| Compound | Space group | measured | Method | Calculated band gap [eV] |
|---|---|---|---|---|
| CuAgZnSiSe4 | I-4, No. 82 | - | HISS+SOC | 1.9 |
| SnWPt2S4Se4 | C2/m, No. 12 | - | r2SCAN+rVV10 | 0.0 |
| Cs2NaMoF6 | Fm-3m | - | PBEsol+DMFT | 3.4 |
| w-BN | P63mc | BN (hexagonal, P63/mmc): band gap 6.4 eV (approximate) | HSE06 | 6.6 |